Simulation summary

With r²SCAN, we obtain for Hf4N4O6TiZr [Cm, monoclinic] (P = 4 GPa) an onset of strong absorption (10 per μm) of 2.970 eV, a reflectance at 589 nm of 18.81 %, a refractive index at 589 nm of 2.531, an extinction coefficient at 589 nm of 0.000, a refractive index at 193 nm of 2.445 and an extinction coefficient at 193 nm of 1.035.
With SCAN+rVV10, we obtain for Mo3Se12W [Cm, monoclinic] an onset of strong absorption (10 per μm) of 1.175 eV, a reflectance at 589 nm of 40.36 %, a refractive index at 589 nm of 3.502, an extinction coefficient at 589 nm of 1.794, a refractive index at 193 nm of 1.149 and an extinction coefficient at 193 nm of 1.435.
With HSEsol, we obtain for AlAs6Ga4In [Pmm2, orthorhombic] an onset of strong absorption (10 per μm) of 2.398 eV, a reflectance at 589 nm of 33.80 %, a refractive index at 589 nm of 3.750, an extinction coefficient at 589 nm of 0.308, a refractive index at 193 nm of 1.801 and an extinction coefficient at 193 nm of 2.781.
In experiments on N2 (solid), the refractive index is 1.22 (at 488 nm, 60 K). Calculations on N (elemental nitrogen) [C2221, orthorhombic] with r2SCAN+D4 yield an onset of strong absorption (10 per μm) of 9.045 eV, a reflectance at 589 nm of 2.544 %, a refractive index at 589 nm of 1.380, an extinction coefficient at 589 nm of 0.000, a refractive index at 193 nm of 1.502 and an extinction coefficient at 193 nm of 0.000.
With GW (G0W0 from HSE06), we obtain for AlN5Sc3Y [Imm2, orthorhombic] an onset of strong absorption (10 per μm) of 2.590 eV, a reflectance at 589 nm of 25.78 %, a refractive index at 589 nm of 3.052, an extinction coefficient at 589 nm of 0.177, a refractive index at 193 nm of 2.650 and an extinction coefficient at 193 nm of 1.359.
With PBEsol, we obtain for Bi2GaLaO6 [R3, rhombohedral] an onset of strong absorption (10 per μm) of 3.085 eV, a reflectance at 589 nm of 21.92 %, a refractive index at 589 nm of 2.761, an extinction coefficient at 589 nm of 0.000, a refractive index at 193 nm of 1.845 and an extinction coefficient at 193 nm of 1.579.
In experiments on unstrained MgSiO3 (clinoenstatite), the refractive index is 1.654 (at 589 nm, single value for biaxial crystal). Calculations on high-pressure clinoenstatite (magnesium metasilicate) ((100) in-plane biaxial strain of +1%) with revTPSS yield an onset of strong absorption (10 per μm) of 6.487 eV, a reflectance at 589 nm of 6.993 %, a refractive index at 589 nm of 1.719, an extinction coefficient at 589 nm of 0.000, a refractive index at 193 nm of 1.980 and an extinction coefficient at 193 nm of 0.150.
Calculations on BeZn3TeS3 [R3m] (Cm order with 50% unlike pairs) with HSE06 yield an onset of strong absorption (10 per μm) of 4.186 eV, a reflectance at 589 nm of 18.49 %, a refractive index at 589 nm of 2.509, an extinction coefficient at 589 nm of 0.000, a refractive index at 193 nm of 3.409 and an extinction coefficient at 193 nm of 1.901.
Calculations on Lu2Hf2O7 (lutetium hafnate) [C2/m, monoclinic] with HSE06 yield an onset of strong absorption (10 per μm) of 7.148 eV, a reflectance at 589 nm of 8.746 %, a refractive index at 589 nm of 1.840, an extinction coefficient at 589 nm of 0.000, a refractive index at 193 nm of 2.238 and an extinction coefficient at 193 nm of 0.028.
With B3LYP, we obtain for Al2As2GaInP2 [Cm, monoclinic] an onset of strong absorption (10 per μm) of 3.476 eV, a reflectance at 589 nm of 25.88 %, a refractive index at 589 nm of 3.071, an extinction coefficient at 589 nm of 0.004, a refractive index at 193 nm of 2.200 and an extinction coefficient at 193 nm of 3.013.
With AK13, we obtain for AlGaIn2N4 [Amm2, orthorhombic] (-0.5% uniaxial strain parallel to [100]) an onset of strong absorption (10 per μm) of 3.001 eV, a reflectance at 589 nm of 18.37 %, a refractive index at 589 nm of 2.475, an extinction coefficient at 589 nm of 0.227, a refractive index at 193 nm of 2.392 and an extinction coefficient at 193 nm of 1.086.
With mBEEF, we obtain for LuN4O2ScTa2 [Fmm2, orthorhombic] an onset of strong absorption (10 per μm) of 2.232 eV, a reflectance at 589 nm of 31.96 %, a refractive index at 589 nm of 3.570, an extinction coefficient at 589 nm of 0.320, a refractive index at 193 nm of 1.892 and an extinction coefficient at 193 nm of 1.579.
With PBE0-1/3, we obtain for C2CaGeO6 [R-3, rhombohedral] (constrained to the CaSnC2O6 lattice) an onset of strong absorption (10 per μm) of 6.599 eV, a reflectance at 589 nm of 7.146 %, a refractive index at 589 nm of 1.730, an extinction coefficient at 589 nm of 0.000, a refractive index at 193 nm of 2.316 and an extinction coefficient at 193 nm of 0.005.
Calculations on Bi2O6Sr [P-31m, trigonal] (+3% uniaxial strain parallel to [11-20]) with GW (G0W0 from r2SCAN) yield an onset of strong absorption (10 per μm) of 3.572 eV, a reflectance at 589 nm of 12.23 %, a refractive index at 589 nm of 2.076, an extinction coefficient at 589 nm of 0.000, a refractive index at 193 nm of 2.046 and an extinction coefficient at 193 nm of 0.594.
Calculations on Br2H2Hf2OTe [Pm, monoclinic] with HSE06+D3 yield an onset of strong absorption (10 per μm) of 2.758 eV, a reflectance at 589 nm of 22.34 %, a refractive index at 589 nm of 2.787, an extinction coefficient at 589 nm of 0.113, a refractive index at 193 nm of 2.411 and an extinction coefficient at 193 nm of 1.585.
With HSEsol, we obtain for CdTe2Zn [P-4m2, tetragonal] an onset of strong absorption (10 per μm) of 2.794 eV, a reflectance at 589 nm of 25.30 %, a refractive index at 589 nm of 3.015, an extinction coefficient at 589 nm of 0.153, a refractive index at 193 nm of 1.982 and an extinction coefficient at 193 nm of 2.379.